YCuSe2 (space group P3m1) by r2SCAN+rVV10 -> mass density 5.66 g/cm3, decomposition energy (negative if stable) 14 meV atom⁻¹, E_coh 4.89 eV per atom; vs experimental value: YCuSe2 (trigonal, P-3): density 5.57 g/cm³ (X-ray)
VNiSi (space group Pnma) by r²SCAN -> mass density 6.25 g/cm3, decomposition energy (negative if stable) -51 meV atom⁻¹, E_coh 5.28 eV per atom, DOS at EF 0.24 per eV per atom
WMn (space group Pm-3m) by r²SCAN -> mass density 14.29 g/cm3, decomposition energy (negative if stable) 272 meV atom⁻¹, E_coh 5.33 eV per atom, DOS at EF 0.88 per eV per atom
V33Cr3B16As6 (space group I4) by r²SCAN -> mass density 6.48 g/cm3, decomposition energy (negative if stable) 9 meV atom⁻¹, E_coh 5.59 eV per atom, DOS at EF 0.35 per eV per atom
ScRhCu2 (space group P42/mmc) by r²SCAN -> mass density 8.07 g/cm3, decomposition energy (negative if stable) 150 meV atom⁻¹, E_coh 4.70 eV per atom, DOS at EF 0.51 per eV per atom
Ta4CuC (space group Pm) by r²SCAN -> mass density 14.83 g/cm3, decomposition energy (negative if stable) 54 meV atom⁻¹, E_coh 7.52 eV per atom, DOS at EF 0.59 per eV per atom
BaYGe2 (space group P21/c), spin polarisation off by r²SCAN -> mass density 5.46 g/cm3, E_coh 4.27 eV per atom, DOS at EF 0.362 per eV per atom
Ga2HfO5 (space group Cc) by r²SCAN -> mass density 7.91 g/cm3, decomposition energy (negative if stable) 39 meV atom⁻¹, E_coh 5.97 eV per atom
CoGeS4 (space group P1) by r2SCAN+rVV10 -> mass density 3.83 g/cm3, decomposition energy (negative if stable) 92 meV atom⁻¹, E_coh 3.92 eV per atom, DOS at EF 0.05 per eV per atom
MgTi3O4 (space group P-31m) by r2SCAN+U -> mass density 4.49 g/cm3, decomposition energy (negative if stable) 56 meV atom⁻¹
palladium aluminate (PdAl2O4) (space group Imma) by r²SCAN -> mass density 5.23 g/cm3, decomposition energy (negative if stable) 283 meV atom⁻¹, E_coh 5.48 eV per atom
Sc3InSe6 (space group Pna21) by r2SCAN+rVV10 -> mass density 4.88 g/cm3, decomposition energy (negative if stable) 77 meV atom⁻¹, E_coh 4.72 eV per atom